Task: estimate the MACE-MPA-0 (machine-learned potential) result for the (100) surface of BeHg2Te3 (Cmc21) (19.6 Å film).
Answer: surface energy 0.08 J m-2

Q: What does HSE give for Ru substituting for Sc in AlB2-type ScB2 (P6/mmm) (1 in 8) (remark: doubtful: it includes the strain energy of another functional's geometry)?
A: The substitution energy is 0.94 eV.

Task: estimate the HSE result for a slab cut parallel to the (110) plane of beryllium tin antimonide (BeSnSb₂) (thickness ≈ 11 Å, indices referred to the ordered cell, As substituted for the outermost Sb).
Answer: calculated min. direct gap 0.789 eV

Q: What does HSE12s+SOC give for the (001) face of niobium silicide (NbSi) (P2₁3) (film thickness 7.5 Å)?
A: The near-Fermi-level density of states (DOS, window half-width ≈ 0.2 eV) is 0.458 states/eV per atom.